Simulation summary

We ran DFT (LDA) on MgCuAg (Imma) (remark: doubtful: the cell and its end members may not have kept one structure) and found that its ΔE_mix vs. Fd-3m MgCu2 and Fd-3m MgAg2 is 21.03 meV per atom.